DFT results

Calculations on CH3N(C)CH3* on Rh(111) with rev-vdW-DF2 yield a shortest C-Rh distance (adsorbate C, surface Rh) of 1.99 Å and a r_max(C–N), adsorbate-internal bonds of 1.46 Å.